r²SCAN ΔSCF run on α-Al2O3 in R-3c, #167, H_i, charge +1, atom: Al with 6 O at 1.77 to 2.18 Å, 2.0 Å from the defect (remark: such values missed their lab check, which had only other elements) finished: core-level Al 2p binding-energy shift (relative to the perfect crystal) = 0.71 eV, initial-state part of the Al 2p shift (relative to the perfect crystal) = 0.71 eV, final-state (screening) part of the Al 2p shift (relative to the perfect crystal) = 0.00 eV